First-principles data

HSE06 run on PbCl2, sheet, +0.5% uniaxial strain along a shortest lattice vector finished: calculated direct gap E_g,dir = 4.737 eV